Q: What does DFT-r2SCAN give for YHSe in P6̄m2?
A: The bulk modulus B is 87 GPa.

Task: estimate the DFT-r2SCAN result for FePd5 in Cmmm.
Answer: bulk modulus B 185 GPa

Q: What does DFT-r2SCAN give for Gd8Al7SbO24 in P-1?
A: The bulk modulus B is 192 GPa.

Q: What does DFT-r2SCAN give for Ba₂LaCu₂TaO₈ in P4/mmm?
A: The bulk modulus B is 140 GPa.

Task: estimate the DFT-r2SCAN result for Cs3IO5 in Cmcm.
Answer: bulk modulus B 29 GPa

Task: estimate the DFT-r2SCAN result for Co₄Zn₂GaGe in R3̄m.
Answer: bulk modulus B 164 GPa

Task: estimate the DFT-r2SCAN result for Ni31In in I4/mmm.
Answer: bulk modulus B 208 GPa

Task: estimate the DFT-r2SCAN result for NiAuSb₄ in P2₁/c.
Answer: bulk modulus B 89 GPa

Q: What does r2SCAN+rVV10 give for brannerite-type cadmium metavanadate?
A: The bulk modulus B is 107 GPa.

Task: estimate the DFT-r2SCAN result for WMn₃Ni₁₂ in Im3̄m.
Answer: bulk modulus B 200 GPa

Q: What does r2SCAN+rVV10 give for ordered K₀.₅Li₀.₅Te in C2?
A: The bulk modulus B is 20 GPa.

Q: What does DFT-r2SCAN give for Dy5AsS5 in C2/m?
A: The bulk modulus B is 80 GPa.

Q: What does DFT-r2SCAN give for TlSn2Te3 in Immm?
A: The bulk modulus B is 38 GPa.

Task: estimate the r2SCAN+rVV10 result for Ag5Ga in P-62m.
Answer: bulk modulus B 110 GPa

Q: What does r2SCAN+rVV10 give for CdAlSbTe in Pmn2₁?
A: The bulk modulus B is 48 GPa.

Q: What does DFT-r2SCAN give for Ni7GaSi16 in Fm-3m?
A: The bulk modulus B is 146 GPa.